First-principles data

At the r²SCAN+U level, Ba$_{2}$CuMgSb$_{2}$F$_{14}$ [#2] shows a depth of the opposite-spin VBM below the overall VBM of 0.02 eV and a conduction band edge splitting ΔE$_{c}$ between spin channels of 2.60 eV.

At the r²SCAN+rVV10 level, Ca$_{2}$ZnSb$_{2}$ [#36] shows a mean Bader atomic volume of calcium of 15.1 Å^3, a mean Bader atomic volume of zinc of 18.3 Å^3 and a mean Bader atomic volume of antimony of 45.1 Å^3.

At the r²SCAN level, Mg$_{4}$Au [#87] shows a mean Bader atomic volume of magnesium of 13.4 Å^3 and a mean Bader atomic volume of gold of 47.7 Å^3.

According to r²SCAN, BaNi$_{4}$Sb$_{12}$ [#204] has a mean net atomic charge of Ba from Bader analysis of 1.25 e, a mean net atomic charge of Ni from Bader analysis of -0.23 e and a mean net atomic charge of Sb from Bader analysis of -0.03 e.

At the r²SCAN level, La$_{6}$Ir$_{3}$Ag [#11] shows a La 5d orbital occupancy per atom of 2.1, a La 5d-band center vs. E$_{F}$ (occupied states) of -2.22 eV, a La 4f orbital occupancy per atom of 0.2, a La 4f-band center vs. E$_{F}$ (occupied states) of -2.32 eV, an Ir 5d orbital occupancy per atom of 8.0 and an Ir 5d-band center vs. E$_{F}$ (occupied states) of -2.76 eV.

At the r²SCAN level, LaTaN$_{3}$ [#12] shows a mean atomic volume of 15.9 Å³/atom.

At the HSE06 level, Rb2Cd3ScF12 [R-3m] shows a calculated electronic band gap of 0.00 eV.

At the r²SCAN+rVV10 level, TlScGeCl$_{6}$ [#149] shows a mean Bader atomic volume of thallium of 32.4 Å^3, a mean Bader atomic volume of scandium of 9.7 Å^3, a mean Bader atomic volume of germanium of 16.1 Å^3 and a mean Bader atomic volume of chlorine of 32.6 Å^3.